Simulation summary

r²SCAN+rVV10 predicts that a shorted metal-ferroelectric-metal structure of Pca2_1 Hf0.5Zr0.5O2(111) with N-terminated MoN(0001) as top and bottom electrodes (film thickness 6 cation planes, chemically ordered alloy, NiAs-structured MoN strained in-plane to match the film, atomically sharp interfaces, single-domain state, P measured from cubic fluorite) (remark: not checked against measurements) has a lower principal strain of the electrode to fit the film (positive if tensile) of -5.4 % and a higher principal strain of the electrode to fit the film (positive if tensile) of -2.9 %.

HSE06 + Boltzmann transport with a constant mean free path gives Rh3 Si2 Y1 [No. 74] (geometry optimized at the r²SCAN level, axis convention c < a < b) (remark: not checked against measurements) a transverse orbital magnetoresistance Δρ/ρ (averaged over three axes, with field times mean free path at 100 T nm) of 2.3 %, a transverse orbital magnetoresistance Δρ/ρ (averaged over three axes, with field times mean free path at 1000 T nm) of 79 %, a longitudinal orbital magnetoresistance Δρ/ρ (averaged over three axes, with field times mean free path at 100 T nm) of 0.84 % and a longitudinal orbital magnetoresistance Δρ/ρ (averaged over three axes, with field times mean free path at 1000 T nm) of 14 %.

transition-state theory on optB88-vdW//r²SCAN+rVV10 predicts that the reaction [C2H5O]* + HfCl4 → Cl* + [C2H5O]HfCl3 at a full inhibitor layer of ethanol (bound by EtOH → C2H5O* + ½ H2; 6.7 per nm²) on clean W(110) surface (at a gas pressure of 10 Pa, in a 1.48 nm² simulation cell) (remark: not checked against measurements; a higher saddle may lie on the way; a lower path may exist; an unconfirmed saddle; with estimated vibrations) has a log10 of the rate constant of the reaction from the adsorbed state in s⁻¹ (250 °C) of -6.3.

r²SCAN with semicore states gives a Ga atom (bonded to 4 O at 1.84 to 1.89 Å) in non-crystalline In–Ga–Zn oxide with [In]:[Ga]:[Zn] = 2:1:1 (no defects, quench #1) (remark: such values missed their lab check; a learned potential made the glass) a quadrupole coupling C_Q of ⁷¹Ga of 23.4 MHz.

r²SCAN+rVV10 gives a bilayer of MoSSe (S-Mo-Se from the bottom) on MoSe2 in AbA CbC stacking (sites lettered from the bottom, anions in capitals, strained to a common lattice) (remark: not checked against measurements) a valence band maximum relative to the vacuum above (at Γ) of -4.849 eV, a share of the valence band maximum on layer 1 from the bottom of 57 %, a share of the valence band maximum on layer 2 from the bottom of 43 %, a conduction band minimum relative to the vacuum above (at K) of -3.996 eV, a share of the conduction band minimum on layer 1 from the bottom of 0.00 % and a share of the conduction band minimum on layer 2 from the bottom of 100 %.

r²SCAN+rVV10 predicts that perovskite (SrTiO3)_4 containing 3 substitutional Ba at Sr positions (lowest arrangement found, (001) film clamped to the lattice of LaNiO3, space group P4mm) (remark: not checked against measurements; for one orientation of the dopants) has a largest displacement of O from its ideal site of 0.09 Å.

DLPNO-CCSD(T)/CBS//B3LYP-D4 plus ωB97M-V/SMD solvation gives Si–N bond cleavage in Si(OH)3-NHCH3 (a cluster model of SiCN) by HF in aqueous solution (3 additional explicit water molecules, 1 M etchant, associative mechanism) (remark: this method missed its lab check; the change with temperature is unreliable; ωB97M-V's Si-N barriers are far below those from measured etch rates) a log10 of the Eyring rate per bond in s⁻¹ (80 °C, 1 mol/L of etchant) of 9.9.

B2GP-PLYP-D3(BJ)//ωB97X-D3(BJ) gives gaseous MoCl4(OtBu)⁻ (triplet, anion of: (tert-butoxo)tetrachloromolybdenum) (remark: the singlet is spin-contaminated, so the true gap is probably about twice this) an electronic energy of the singlet relative to the triplet of 0.36 eV.